According to HSE06 + spin-orbit coupling, roquesite (copper indium sulfide) has an undoped Seebeck coefficient at 900 K of -410 μV/K.
According to DFT (r2SCAN), KPr(SO4)2 (P-1) has a K RMS displacement per axis at 0 K of 0.060 Å, a Pr RMS displacement per axis at 0 K of 0.035 Å, a S RMS displacement per axis at 0 K of 0.042 Å and an O RMS displacement per axis at 0 K of 0.062 Å.
At the DFT (r2SCAN) level, Pt2GaCrO8 (Cmmm) shows a mean phonon frequency of 413 cm⁻¹, a Debye temperature ΘD based on the mean phonon frequency ⟨ω⟩ of 792 K, a largest frequency gap in the phonon band structure of 0 cm⁻¹, a vibrational energy at 0 K of 76.8 meV atom⁻¹ and a constant-volume specific heat capacity at 298 K of 0.333 J/g·K.
At the DFT (r2SCAN) level, ZrCu2P2 (P-3m1) shows an axial strain εa (%) at a volume strain of 1% of 0.32 and a percentage lattice strain Δc/c at 1% volume dilatation of 0.35.